First-principles data

scalar-relativistic ωB97M-V run on silicon–manganese neutral-atom pair in isolation, for the lowest-energy unrestricted determinant found (remark: unlike r2SCAN's) finished: net number of unpaired spins (1 Å apart) = 1, net number of unpaired spins (1.2 Å apart) = 3
scalar-relativistic r2SCAN run on selenium–thallium neutral-atom pair in isolation, for the lowest-energy unrestricted determinant found finished: net number of unpaired spins (0.35 Å apart) = 1, net number of unpaired spins (0.45 Å apart) = 3, net number of unpaired spins (0.5 Å apart) = 1, net number of unpaired spins (0.6 Å apart) = 1, net number of unpaired spins (0.7 Å apart) = 1, net number of unpaired spins (0.8 Å apart) = 1
scalar-relativistic CCSD(T) run on niobium–rhodium neutral-atom pair in isolation, for the lowest-energy unrestricted determinant found (remark: unlike r2SCAN's) finished: net number of unpaired spins (0.45 Å apart) = 2, net number of unpaired spins (0.5 Å apart) = 2, net number of unpaired spins (0.6 Å apart) = 2
scalar-relativistic ωB97M-V run on hydrogen–scandium neutral-atom pair in isolation, for the lowest-energy unrestricted determinant found (remark: unlike r2SCAN's) finished: net number of unpaired spins (0.05 Å apart) = 2, net number of unpaired spins (0.07 Å apart) = 2, net number of unpaired spins (0.1 Å apart) = 2, net number of unpaired spins (0.125 Å apart) = 2, net number of unpaired spins (0.2 Å apart) = 0.00, net number of unpaired spins (0.25 Å apart) = 0.00
scalar-relativistic r2SCAN run on ruthenium–rhenium neutral-atom pair in isolation, for the lowest-energy unrestricted determinant found (remark: spin-contaminated, so the true ground state's may differ) finished: net number of unpaired spins (0.35 Å apart) = 1, net number of unpaired spins (0.8 Å apart) = 3
scalar-relativistic Hartree-Fock run on argon–strontium neutral-atom pair in isolation, for the lowest-energy unrestricted determinant found (remark: unlike r2SCAN's) finished: net number of unpaired spins (0.35 Å apart) = 2, net number of unpaired spins (0.9 Å apart) = 2
scalar-relativistic PBE0 run on krypton–lanthanum neutral-atom pair in isolation, for the lowest-energy unrestricted determinant found (remark: unlike r2SCAN's) finished: net number of unpaired spins (1.2 Å apart) = 1, net number of unpaired spins (1.6 Å apart) = 1, net number of unpaired spins (3 Å apart) = 1, net number of unpaired spins (3.25 Å apart) = 1, net number of unpaired spins (3.5 Å apart) = 1
scalar-relativistic r2SCAN run on chromium–mercury neutral-atom pair in isolation, for the lowest-energy unrestricted determinant found finished: net number of unpaired spins (1.3 Å apart) = 6, net number of unpaired spins (1.4 Å apart) = 6, net number of unpaired spins (1.5 Å apart) = 6, net number of unpaired spins (1.6 Å apart) = 6, net number of unpaired spins (1.8 Å apart) = 6, net number of unpaired spins (2 Å apart) = 6